Crystal & Symmetry & Case & Theory & Remark & Result \\
\hline
silicon carbide (SiC) & No. 216 & iron on the silicon sublattice at the Si-core 90° Shockley partial dislocation, Burgers vector 1/6⟨112⟩, line along ⟨110⟩, glide plane (111), core structure: glide set, with the double-period reconstruction, one defect per 12.3 Å of line & HSE06 on r2SCAN geometries & the same calculation in r2SCAN missed its lab check in Si & binding energy to the dislocation (positive if they attract, Fermi level at mid-gap, charge 0 at the core and -1 in the bulk) 1.89 eV; binding energy to the dislocation (positive if they attract, charge +2) 3.13 eV; binding energy to the dislocation (positive if they attract, charge +1) 2.36 eV; binding energy to the dislocation (positive if they attract, charge 0) 2.03 eV; binding energy to the dislocation (positive if they attract, charge -1) 0.99 eV \\
aluminum nitride (AlN) & No. 186 & substitutional Y on the Al site at a pure-edge threading dislocation (b = a), Burgers vector 1/3⟨11-20⟩, line along [0001], glide plane (1-100), core structure: 4 ring, one defect per 10.0 Å of line & r²SCAN & this method missed its lab check in Si; the clean core has a lower form, which was corrected for & binding energy to the dislocation (positive if they attract, Fermi level 0.56 eV above the valence band) 3.62 eV; binding energy to the dislocation (positive if they attract, Fermi level 3.09 eV above the valence band) 3.62 eV \\
GaAs & F-43m & Ge on Ga's site at the perfect screw dislocation, Burgers vector 1/2⟨110⟩, line along ⟨110⟩, core structure: glide set, reconstructed with a double period, one defect per 16.0 Å of line & r²SCAN & this method missed its lab check in Si & binding energy to the dislocation (positive if they attract, charge +1) 0.40 eV \\
niobium (Nb) & No. 229 & substitutional Al on the Nb site at the 1/2⟨111⟩ screw dislocation, Burgers vector 1/2⟨111⟩, line along ⟨111⟩, one defect per 8.5 Å of line & r2SCAN on PBEsol geometries & this method missed its lab check in other metals & binding energy to the dislocation (positive if they attract) 0.05 eV \\